DFT results

We ran r2SCAN on Ti6O11(OH)2 (space group C2/m) and found that its electron band mass is 6.10 m0.
When Zn2In3Ga7 (space group P2/m, No. 10) is calculated with r2SCAN, the average Bader charge of Zn is -0.10 e, the average Bader charge of In is 0.26 e and the average Bader charge of Ga is -0.08 e.
When NiRuGaAl (space group Pmmm) is calculated with r2SCAN, the optical reflectivity R at 450 nm is 44 %, the optical reflectivity R at 550 nm is 52 %, the optical reflectivity R at 633 nm is 57 % and the optical reflectivity R at 650 nm is 57 %.
We ran r2SCAN on NdNiGa (space group Pnma) and found that its Fermi-level DOS projected onto Nd 5d orbitals (per eV per Nd atom) is 0.66, its Fermi-level DOS projected onto Ni 3d orbitals (per eV per Ni atom) is 0.57, its Fermi-level DOS projected onto Ga 4s orbitals (per eV per Ga atom) is 0.024 and its Fermi-level DOS projected onto Ga 4p orbitals (per eV per Ga atom) is 0.50.
We ran r2SCAN on CsMn4As3 (space group P4/mmm, No. 123) and found that its enthalpy of formation is -0.59 eV per atom.
We ran r2SCAN on BaGa2Sn3 (space group P6/mmm) and found that its interband part of Im ε(ω) at a photon energy of 3 eV is 9.7 and its interband part of Im ε(ω) at a photon energy of 5 eV is 3.5.
When SrSnGe (space group P3m1, No. 156) is calculated with r2SCAN, the germanium electric field gradient (Vzz) is -4.21 ×10²¹ V/m², the ηQ(Ge) is 0.00, the magnitude of the Ge quadrupole coupling constant is 19.9 MHz and the highest zero-field quadrupole resonance frequency of the Ge nuclei is 3.32 MHz.
When RbBi2F8 (space group C2/m, No. 12) is calculated with r2SCAN, the magnitude of the Bi quadrupole coupling constant is 84.2 MHz and the highest zero-field quadrupole resonance frequency of the Bi nuclei is 13.7 MHz.